Computed values

Q: What does hybrid DFT (HSE06) give for the V_O + 2F defect close to the HfO2/GaN(0001) interface (amorphous HfO2 on GaN(0001) (Ga face), interface no. 1, 0.8 Å from the interface into the HfO2) (remark: one site in one model; includes a wider rearrangement of the stack; a lower structure may be missing; not checked against measurements)?
A: The Eb relative to 2 isolated F atoms (Eb > 0 if bound), EF at the valence band maximum of GaN is 6.49 eV and the E_bind (positive = bound) referenced to 2 F atoms in vacuum, EF = (E_VBM + E_CBM)/2 of GaN is 9.70 eV.

Task: estimate the DFT (r2SCAN) result for an O vacancy with added 2 F near the interface of SiO2 on Si0.75Ge0.25(001) strained to Si (0.3 Å from interface 1 on the Si0.75Ge0.25 side) (remark: one site in one model; includes a wider rearrangement of the stack; not checked against measurements).
Answer: Eb relative to 2 free F atoms (positive if bound), at fixed charge q = 0 10.28 eV, Eb relative to 2 isolated F atoms (Eb > 0 if bound), EF at the valence band maximum of Si0.75Ge0.25 10.28 eV, E_bind (positive = bound) referenced to 2 F atoms in vacuum, EF = (E_VBM + E_CBM)/2 of Si0.75Ge0.25 10.28 eV and Eb(2 F), free-atom reference, positive if bound, EF at EC(Si0.75Ge0.25) 10.28 eV

Q: What does HISS give for V_O with 2 added F near the a-ZrO2/a-Al2O3 interface (within non-crystalline Al2O3, 0.1 Å from interface no. 1) (remark: one site in one model; the defect moves or rebonds away from this site; a lower structure may be missing; a nearby site is lower; a lower state of another sort isn't counted; includes a wider rearrangement of the stack; its depth differs with its charge; not checked against measurements)?
A: The Eb relative to 2 free F atoms (positive if bound), at fixed charge q = +2 is 4.00 eV and the binding energy of 2 F relative to free atoms (positive = bound), with the Fermi level at the valence band maximum of amorphous ZrO2 is 4.00 eV.

Task: estimate the DFT (r2SCAN) result for a regular Si-Si bond with added 2 F near the interface of Si4O5N2 on Si(001) (0.1 Å into the amorphous Si4O5N2 from interface 2) (remark: one site in one model; a lower state of another sort isn't counted; not checked against measurements).
Answer: Eb relative to 2 free F atoms (positive if bound), at fixed charge q = 0 8.96 eV, Eb(2 F), free-atom reference, positive if bound, EF at EV(Si) 8.96 eV, binding energy relative to 2 free F atoms (positive if bound), Fermi level at mid-gap of Si 8.96 eV and energy released on binding 2 free F atoms, EF = E_CBM of Si 8.96 eV